DFT results

According to HSEsol, Mg₇Cd₂₄BeTe₃₂ (magnesium cadmium beryllium telluride) in Fmm2 has a computed energy gap of 1.86 eV.
According to r2SCAN, intermetallic TaNiAl in F4̄3m has a computed energy gap of 0.28 eV.
According to HSE06, Tm₂PbTe (thulium lead telluride) in R3̄m (remark: 4f levels left out) has a computed energy gap of 0.00 eV.
According to DD-r²SCANH with spin-orbit coupling, SrAg₂SiS₄ in I222 has a computed energy gap of 2.20 eV. When SrAg2SiS4 (tetragonal, I-42m) is measured, the band gap is 2.08 eV.